Q: What does r²SCAN+rVV10 give for ordered ZnBr$_{0.5}$Cl$_{1.5}$ (#25)?
A: The elastic constant (C44) is 11.0 GPa, the elastic constant (C55) is 10.4 GPa and the elastic constant (C66) is 4.3 GPa.

Task: estimate the r²SCAN+rVV10 result for BaYCuTeSe$_2$ (#63) (remark: elastically unstable).
Answer: elastic constant (C11) 107 GPa, elastic constant (C12) 31.8 GPa, elastic constant (C13) 14.7 GPa, elastic constant (C22) 59.1 GPa, elastic constant (C23) 23.0 GPa and elastic constant (C33) 86.2 GPa